We ran PBEsol on a neutral C vacancy (site 2 of 5) in Nb2Si3C5 [P3m1] (40-atom cell) and found that its density of states within about 0.4 eV of the Fermi level is 0.366 states/eV per atom. When Cu3PS4 [P-43m, no. 215] is calculated with PBEsol, the density of states within about 0.4 eV of the Fermi level is 0.237 states/eV per atom. When a neutral interstitial Xe atom in Y4Ga3Al [Pmm2, no. 25] (calculated in a cell of 32 atoms) is calculated with HSE06, the density of states within about 0.4 eV of the Fermi level is 0.508 states/eV per atom. We ran PBEsol on FeCoPt2 [I4/mmm, no. 139] and found that its density of states within about 0.4 eV of the Fermi level is 0.870 states/eV per atom, its spin polarisation near the Fermi level is -42.20 % and its largest spin moment on one atom is 3.017 μB. When Ni substituting for Ir (next to 12 Ir) in Ir3Co [P-6m2, no. 187] (substituted fraction x = 1/27) is calculated with r2SCAN, the density of states within about 0.4 eV of the Fermi level is 0.989 states/eV per atom, the spin polarisation near the Fermi level is 1.26 %, the net spin moment of the cell is 22.79 μB and the largest spin moment on one atom is 2.103 μB. When a neutral missing Se atom (next to 1 Ag and 3 Sn) in Ag2CoSn3Se8 [R-3m, no. 166] (calculated in a cell of 28 atoms) is calculated with r2SCAN, the density of states within about 0.4 eV of the Fermi level is 0.231 states/eV per atom, the spin polarisation near the Fermi level is 51.63 %, the net spin moment of the cell is 1.866 μB and the largest spin moment on one atom is 1.367 μB. When neutral antisite Mg on the Pd sublattice in SrMg4Pd2 [P42/mnm, no. 136] (calculated in a cell of 28 atoms) is calculated with SG4, the density of states within about 0.4 eV of the Fermi level is 0.433 states/eV per atom. We ran r2SCAN on CaCu2Ga3 [P6/mmm, no. 191] and found that its density of states within about 0.4 eV of the Fermi level is 0.242 states/eV per atom. We ran LDA on Li5Cu [Amm2, no. 38] and found that its density of states within about 0.4 eV of the Fermi level is 0.412 states/eV per atom. When a neutral missing Pd atom (site 4 of 4) in Pd9AuSn2 [P4/mmm, no. 123] (calculated in a cell of 24 atoms) is calculated with WC, the density of states within about 0.4 eV of the Fermi level is 0.738 states/eV per atom. We ran r2SCAN on Ge substituting for Si in YRe4Si2 [P42/mnm, no. 136] (substituted fraction x = 1/8) and found that its density of states within about 0.4 eV of the Fermi level is 0.446 states/eV per atom. We ran PBEsol on ZrTiVN3 [P3m1, no. 156] (remark: doubtful: the cell's symmetry or starting geometry may have kept it from a lower structure) and found that its density of states within about 0.4 eV of the Fermi level is 0.540 states/eV per atom. When neutral antisite Sn on the In sublattice (next to 2 In and 10 Sn) in In3Sn5 [Pmmm, no. 47] (calculated in a cell of 32 atoms) is calculated with PBEsol, the density of states within about 0.4 eV of the Fermi level is 0.513 states/eV per atom. We ran WC on Ni substituting for Pd in PdCuAl2 [Fm-3m] (1 in 8) and found that its density of states within about 0.4 eV of the Fermi level is 0.208 states/eV per atom. We ran HSE06 on a neutral missing Zn atom in IrZnGa [P-62m, no. 189] (calculated in a cell of 27 atoms) and found that its density of states within about 0.4 eV of the Fermi level is 0.296 states/eV per atom. When a neutral missing Sn atom (site 7 of 7) in Sn7Ge4Si [P3m1, no. 156] (calculated in a cell of 36 atoms) is calculated with HSE06, the density of states within about 0.4 eV of the Fermi level is 0.211 states/eV per atom. We ran HSE06 on In3Al5N6P2 [P3m1] and found that its density of states within about 0.4 eV of the Fermi level is 0.042 states/eV per atom. We ran AM05 on Sn4Si3Ge5 [Cm] and found that its density of states within about 0.4 eV of the Fermi level is 0.118 states/eV per atom. When Cu4Li3 [C2/m, no. 12] is calculated with r2SCAN, the density of states within about 0.4 eV of the Fermi level is 0.283 states/eV per atom. When a neutral Pd vacancy (site 2 of 5) in VPd12Ag3 [P4/mmm] (32-atom cell) is calculated with PBEsol, the density of states within about 0.4 eV of the Fermi level is 1.007 states/eV per atom. We ran r2SCAN on Rh2Cu [P-3m1, no. 164] and found that its density of states within about 0.4 eV of the Fermi level is 1.157 states/eV per atom. We ran r2SCAN on In6AlP3As4 [Cm, no. 8] and found that its density of states within about 0.4 eV of the Fermi level is 0.408 states/eV per atom. We ran r2SCAN on Yb5Ag3 [Fmmm, no. 69] and found that its density of states within about 0.4 eV of the Fermi level is 0.558 states/eV per atom. We ran optPBE-vdW on Re substituting for Fe (6-fold site) in magnetite (Fe3O4) [Fd-3m] (16.7% Re) (remark: doubtful) and found that its density of states within about 0.4 eV of the Fermi level is 0.762 states/eV per atom, its spin polarisation near the Fermi level is -79.85 %, its net spin moment of the cell is 19 μB and its largest spin moment on one atom is 3.632 μB. We ran r2SCAN on W substituting for vanadium in VCrB2 [Amm2, no. 38] (substituted fraction x = 1/7) and found that its density of states within about 0.4 eV of the Fermi level is 0.508 states/eV per atom. When a neutral interstitial H atom in BaPt2As2 [I4/mmm, no. 139] (calculated in a cell of 25 atoms) is calculated with r2SCAN+SOC, the density of states within about 0.4 eV of the Fermi level is 0.404 states/eV per atom. We ran PBEsol on Se substituting for S in NbS [P-6m2, no. 187] (12.5% Se-doped) (remark: doubtful: the cells may differ in a second way, such as a distortion that only some of them made, so their differences needn't come from the stated change) and found that its density of states within about 0.4 eV of the Fermi level is 0.577 states/eV per atom. We ran r2SCAN on Ca2PdAu [P4/mmm] and found that its density of states within about 0.4 eV of the Fermi level is 0.424 states/eV per atom. We ran r2SCAN on Mn substituting for Al (next to 6 Al and 6 Ti) in TiAl2 [I41/amd, no. 141] (12.5% Mn-doped) and found that its density of states within about 0.4 eV of the Fermi level is 0.535 states/eV per atom, its spin polarisation near the Fermi level is -9.20 %, its net spin moment of the cell is 2.297 μB and its largest spin moment on one atom is 3.156 μB. When Mn substituting for Ge in Ni2Ge [P63/mmc, no. 194] (substituted fraction x = 1/12) is calculated with r2SCAN+rVV10, the density of states within about 0.4 eV of the Fermi level is 0.554 states/eV per atom, the spin polarisation near the Fermi level is -4.88 %, the net spin moment of the cell is 5.671 μB and the largest spin moment on one atom is 3.855 μB. We ran r2SCAN on neutral antisite Ge on the Ir sublattice (site 1 of 3) in La2Ir4ZnGe3 [P-4m2, no. 115] (calculated in a cell of 30 atoms) and found that its density of states within about 0.4 eV of the Fermi level is 0.534 states/eV per atom. We ran LDA on the neutral Sc self-interstitial in ScMnAsO [P4/nmm, no. 129] (calculated in a cell of 32 atoms) and found that its density of states within about 0.4 eV of the Fermi level is 0.547 states/eV per atom, its spin polarisation near the Fermi level is 7.66 % and its largest spin moment on one atom is 1.892 μB.